We ran r2SCAN on tetragonal Np₃Si (I4/mmm) and found that its cell volume per atom is 21 Å³/atom.